Within r2SCAN, antiperovskite SnBa3O ([001] axis strained uniaxially by -1.5%) is found to have an elastic strain energy of 1.677 meV atom⁻¹ and an applied uniaxial stress (σ > 0 for tension) of -1.022 GPa. Within PBEsol, wurtzite indium antimonide [P63mc, hexagonal] (+2.25% shear, axes [11-20] and [0001]) is found to have an elastic strain energy of 0.863 meV atom⁻¹ and a τ_shear of 0.358 GPa. antifluorite Mg2Ge [Fm-3m] (+1% biaxial strain in the (111) plane) was studied in SevenNet-l3i5+D3(BJ) (machine-learned potential), where its elastic strain energy equals 1.242 meV atom⁻¹ and its mean in-plane stress σ∥ (positive = tensile) equals 0.924 GPa. rhombohedral Pd4SrO8 [R-3m, rhombohedral] (+3% (0001) biaxial strain, out-of-plane dimension fixed) was studied in PET-MAD-S 1.6 (machine-learned potential), where its elastic strain energy equals 22.23 meV atom⁻¹ and its mean in-plane stress σ∥ (positive = tensile) equals 7.450 GPa. NiCr2SnO6 [R3] (+1.5% biaxial strain in the (11-20) plane, other dimensions held) was studied in rigid-ion Morse (force field), where its elastic strain energy equals 6.600 meV atom⁻¹ and its mean in-plane stress σ∥ (positive = tensile) equals 6.486 GPa. Cd3S2Te [Cm] (+3% biaxial strain in the (001) plane) was studied in Stillinger-Weber (force field), where its elastic strain energy equals 16.39 meV atom⁻¹ and its mean in-plane stress σ∥ (positive = tensile) equals 3.073 GPa. trigonal Al2In [P-3m1, trigonal] (under biaxial strain of -2% in the (0001) plane) was studied in PBEsol (remark: doubtful), where its elastic strain energy equals 7.699 meV atom⁻¹. Within MACE-MPA-0 (machine-learned potential), trigonal Ti3HfSi2C6 [P3m1, trigonal] (+2.4% [11-20] uniaxial strain, lateral dimensions fixed) is found to have an elastic strain energy of 5.366 meV atom⁻¹ and an applied uniaxial stress (σ > 0 for tension) of 5.618 GPa. Within AM05, tetragonal ZnBa2F6 [I4/mmm, tetragonal] (-3% (110) biaxial strain, out-of-plane dimension fixed) is found to have an elastic strain energy of 14.23 meV atom⁻¹ and a mean in-plane stress σ∥ (positive = tensile) of -5.524 GPa. hexagonal SnGa5Ba5 [P-6m2, hexagonal] (under biaxial strain of +2.4% in the (0001) plane) was studied in PET-OMAD-S (machine-learned potential), where its elastic strain energy equals 5.421 meV atom⁻¹ and its mean in-plane stress σ∥ (positive = tensile) equals 1.125 GPa. tetragonal Ru6FeW [P4/mmm, tetragonal] (+2.25% shear, axes [001] and [110]) was studied in PET-OMat-S (machine-learned potential) (remark: not the ground state), where its elastic strain energy equals 4.156 meV atom⁻¹ and its τ_shear equals 4.310 GPa. monoclinic W3Zr3C5 [Cm, monoclinic] (under biaxial strain of -2% in the (001) plane) was studied in PET-MAD-S 1.6 (machine-learned potential), where its elastic strain energy equals 12.30 meV atom⁻¹ and its mean in-plane stress σ∥ (positive = tensile) equals -8.043 GPa. monoclinic Fe2NiSe4 [C2/m, monoclinic] (under biaxial strain of -1.5% in the (001) plane) was studied in PET-OMat-S (machine-learned potential), where its elastic strain energy equals 3.892 meV atom⁻¹ and its mean in-plane stress σ∥ (positive = tensile) equals -2.484 GPa. Within CHGNet 0.3.0 (machine-learned potential), orthorhombic V3GeN [Cmcm, orthorhombic] (under biaxial strain of +2.4% in the (001) plane) is found to have an elastic strain energy of 4.414 meV atom⁻¹ and a mean in-plane stress σ∥ (positive = tensile) of 2.585 GPa. Within PBEsol, orthorhombic SnHfCd2Cu4S8 [Amm2, orthorhombic] (+1.6% [100] uniaxial strain, lateral dimensions fixed) is found to have an elastic strain energy of 1.698 meV atom⁻¹ and an applied uniaxial stress (σ > 0 for tension) of 1.829 GPa. WNi7 [Fm-3m] (+1.6% uniaxial strain along [111]) was studied in MEAM (force field), where its elastic strain energy equals 3.421 meV atom⁻¹ and its applied uniaxial stress (σ > 0 for tension) equals 5.952 GPa.